Calculated properties

| compound | symmetry | case | method | remark | electron affinity χ [eV] | lab value |
|---|---|---|---|---|---|---|
| monoclinic HfSSe | P21/m, monoclinic | ultrathin sheet, 2 layers | rev-vdW-DF2 | - | 5.22 | - |
| tetragonal ordered AlP0.2As0.8 | I-4, tetragonal | (100) facet, 13.4 Å film | HSE06@PBE | - | 4.22 | - |
| hexagonal SiC | P-6m2, hexagonal | ultrathin sheet, 1 layer | rev-vdW-DF2 | - | 2.66 | SiC (6H, P63mc): electron affinity 3.45 eV |
| H2Al2SO3 | - | V_S⁰ in a sheet, 32-atom cell | HSE06@PBE | doubtful | 1.01 | - |
| SrCdSbF | P4/nmm | (100) surface, 6.6 Å film | PBE+D3(BJ) | - | 2.95 | - |
| trigonal AlIn2P2As | P3m1, trigonal | (11-20) facet, 6.2 Å film | PBEsol+D3 | - | 4.64 | - |
| monoclinic BiSbSe2Te | C2/m, monoclinic | ultrathin sheet, 2 layers | PBE0@PBE | - | 4.34 | - |
| orthorhombic ordered Sn0.5Ge0.5N | Ima2, orthorhombic | (010) facet, 7.8 Å film | RPBE | - | 3.25 | - |
| monoclinic GeSi2N4 | P21/m, monoclinic | (010) facet, 4.5 Å film | PBE | - | 5.29 | - |
| diamond-cubic Ge | Fd-3m | (111) surface, 6.6 Å film, hydrogen-capped | r2SCAN | - | 3.80 | - |
| rhombohedral ordered In0.8Al0.2As0.4Sb0.6 | R3m, rhombohedral | (11-20) facet, 6.8 Å film | HSEsol | - | 4.37 | - |
| r-BN | R3m, rhombohedral | ultrathin sheet, 2 layers | rev-vdW-DF2 | doubtful | 1.66 | BN (cubic, F-43m): electron affinity -0.3 eV |
| GaAlN2 | P3m1 | (11-20) surface, 9.4 Å film | HSE06@PBE | - | 3.11 | - |
| ScAlN2 | P-6m2 | (11-20) surface, 5.2 Å film | PBE | - | 2.54 | - |
| α-quartz GeO2 | P3221, trigonal | (0001) facet, 5.8 Å film | HSE06@PBE | - | 5.83 | - |
| hexagonal Pb2RbAsBr2 | P-6m2, hexagonal | (11-20) facet, 8.6 Å film | optB88-vdW | - | 3.23 | - |
| WZ AlAs | - | (11-20) facet, 12.0 Å film | r2SCAN | - | 3.78 | AlAs (zincblende, F-43m): electron affinity 3.5 eV (298 K) |
| moganite (SiO2) | C2/c | (001) surface, 3.4 Å film | PBE0@PBE | - | 2.63 | SiO2 (phase not stated): electron affinity 0.9 eV |
| trigonal PdRb2C2 | P-3m1, trigonal | (11-20) facet, 5.3 Å film | r2SCAN | - | 0.42 | - |
| WSeTe | P63mc | sheet, 1 layer | r2SCAN+D3(BJ) | doubtful | 4.01 | - |
| rhombohedral ordered InSe0.5S0.5 | R3m, rhombohedral | ultrathin sheet, 2 layers | LDA | doubtful | 4.93 | - |
| tetragonal ordered Sc0.75Ga0.25N | I4/mmm, tetragonal | (100) facet, 11.2 Å film | PBE | - | 2.95 | - |
| BaS2 | Cmcm | (001) surface, 15.0 Å film | PBEsol | - | 3.01 | - |
| wurtzite InSb | P63mc, hexagonal | (11-20) facet, 4.7 Å film | LDA | - | 3.70 | InSb (F-43m): electron affinity 4.59 eV (300 K) |